Simulation summary

Formula  Symmetry  Functional  Result  expt.
chalcopyrite-type ZGP  -  HSE  calculated min. direct gap 2.02 eV  smallest direct gap 2.37 eV (chalcopyrite, 298 K)
Hf3O8Sn  P1  HSE  calculated min. direct gap 5.37 eV; calculated energy gap including spin-orbit interaction 5.35 eV  -
silver thioarsenate (Ag3AsS4)  Pmn2_1  HSE  calculated min. direct gap 1.65 eV; crystal density 4.74 g cm⁻³; ΔE vs. competing phases -10 meV/atom  -
Li2Te3Th  C2/m  HSEsol  calculated min. direct gap 1.75 eV; calculated energy gap including spin-orbit interaction 1.56 eV; crystal density 6.11 g cm⁻³; ΔE vs. competing phases 25 meV/atom  -